Computed values

We ran r2SCAN+rVV10 on the band of the umbrella of CH3 bonded to C (one mode per cell) at the reacting site after the step (O)2Hf(NEtMe)2* + H2O → (O)2Hf(NEtMe)(OH)* + HNEtMe (earlier: Hf(NEtMe)4 binds at O-H and loses NEtMe as HNEtMe, then the grafted group loses NEtMe as HNEtMe to another O-H) on amorphous SiO2 with 4.1 OH per nm² (1.5 nm² cell) (remark: such values missed their lab check in r2SCAN+rVV10; one small patch, and a learned potential made the glass; the product may have lower forms) and found that its harmonic frequency ω is 1388 cm-1.